{"compound": "3C-silicon carbide", "space_group": "F-43m, no. 216", "system": "zirconium on the carbon site", "method": "DD-RSH-CAM", "distance from the Zr atom to its nearest neighbour, Si (charge +4) [Å]": 2.37, "displacement of the Zr atom from the lattice site (charge +4) [Å]": 1.08, "distance from the Zr atom to its nearest neighbour, Si (charge +3) [Å]": 2.38, "displacement of the Zr atom from the lattice site (charge +3) [Å]": 1.00, "distance from the Zr atom to its nearest neighbour, C (charge +2) [Å]": 2.18, "displacement of the Zr atom from the lattice site (charge +2) [Å]": 1.28}